DFT results

Compound  Case  Method  Al-I bond length in the transition state (breaking bond) [angstrom]  abs(ν_imag) at the TS, rigid slab [cm-1]  Total net Bader charge of the adsorbed species in the TS geometry [e]  Zero-point energy contribution to the forward activation barrier [eV]
splitting of adsorbed AlI3 into adsorbed AlI2 and one iodine adatom on Al-terminated Al3Ti(110) with aluminum predeposited at an areal density of 17.1 atoms/nm²  1.4 nm² surface supercell  rev-vdW-DF2  3.17  18  -1.09  -0.02